Computed values

| Formula | Case | Method | Remark | Result |
|---|---|---|---|---|
| bare Ru(0001) | reaction SiMe2Cl2 → SiC2H6* + Cl* + Cl* (in which further bonds part too; SiMe2Cl2 = dichlorodimethylsilane), 1.01 nm² cell, gas at 10 Pa | transition-state theory on rev-vdW-DF2//r2SCAN+rVV10 | this method missed its lab check on sticking probabilities; with estimated vibrations | decadic logarithm of the rate coefficient in s⁻¹ for reaction out of the adsorbed state at 250 °C 7.8 |
| the reaction CCHCHCHC* → CCHCHCC* + H* on Mo(110) | - | harmonic transition-state theory on rev-vdW-DF2 | this method missed its lab check on barriers | lg(k_fwd/s⁻¹) at 200 °C 7.7; lg(k_fwd/s⁻¹) at 300 °C 8.6; lg(k_fwd/s⁻¹) at 400 °C 9.3; log10 kb (s⁻¹ per site, unit coverages) at 300 °C 4.2 |
| gaseous InCp3 | - | PBE0-D3(BJ) | - | dipole moment 0.07 D; HOMO level -6.32 eV; calculated HOMO/LUMO gap, ΔEH-L 4.97 eV; E_ZPVE 652.2 kJ mol⁻¹; entropy at 298 K and standard pressure 552 J/(mol K); harmonic wavenumber of the strongest infrared band 834 cm⁻¹ |
| gas-phase reaction BH3(py) → BH3 + pyridine | py: pyridine | a collision-limit estimate on r2SCAN-D4//PBE0-D3(BJ) | not checked against measurements | upper bound on log10(k∞/s⁻¹) at 200 °C 0.8; upper bound on log10(k∞/s⁻¹) at 300 °C 3.7; upper bound on log10(k∞/s⁻¹) at 400 °C 5.7 |